ZrPdGe in Pnma, electrons by HSE06 + spin-orbit coupling -> Seebeck coefficient at 900 K (doping 1e+18 per cm³) -18 μV/K, Seebeck coefficient at 900 K (doping 1e+19 per cm³) -20 μV/K, Seebeck coefficient at 900 K (doping 1e+20 per cm³) -32 μV/K, Seebeck coefficient at 900 K (doping 1e+21 per cm³) -70 μV/K
monoclinic CeTi2O6 in No. 15, free holes by HSE06 + spin-orbit coupling -> Seebeck coefficient at 900 K (doping 1e+18 per cm³) 854 μV/K, Seebeck coefficient at 900 K (doping 1e+19 per cm³) 656 μV/K, Seebeck coefficient at 900 K (doping 1e+20 per cm³) 458 μV/K, Seebeck coefficient at 900 K (doping 1e+21 per cm³) 262 μV/K